Calculated properties

| compound | space group | system | functional | remark | E_rel (reference: P1 ordering, 67% unlike pairs) [meV per atom] |
|---|---|---|---|---|---|
| AgAl2CuS2Te2 | P1, triclinic | P1 atomic arrangement with 58% mixed pairs | MACE-MPA-0 (machine-learned potential) | - | 14.31 |
| Ag2GaInSeTe3 | Cm, monoclinic | Cm atomic arrangement with 67% mixed pairs | GGA-PBEsol | - | 14.81 |
| In2MgSSeTe2 | P1, triclinic | P1 atomic arrangement with 50% mixed pairs | r²SCAN | - | 15.66 |
| AgAl2CuS3Te | Pm, monoclinic | - | DFT-LDA | doubtful: it includes the strain energy of another functional's geometry | 76.07 |
| BeCu2Se3SiTe | Cm, monoclinic | - | GGA-PBEsol | - | 30.29 |